InAlSe₂ [C2/c] by PET-OMat-S (machine-learned potential) -> cell volume per atom 29 Å³/atom
pyrite-type SnN₂ by PET-OMAD-S (machine-learned potential) -> polycrystalline longitudinal sound velocity 7.236 km s⁻¹, shear sound speed (polycrystalline) 4.427 km s⁻¹, θ_D^el 655.8 K